First-principles data

compound, symmetry, system, functional, remark, result
Hf3 Zr1, Pmm2, -1.2% biaxial strain in the (010) plane, DFT (PBEsol), without LO-TO splitting, highest zone-center phonon 171 cm-1
Hf1 O4 V1, P4/mmm, at 3 GPa, DFT (PBEsol), -, density of states within about 0.2 eV of the Fermi level 0.353 states/eV per atom; spin polarisation near the Fermi level 100 %; largest spin moment on one atom 1.074 μB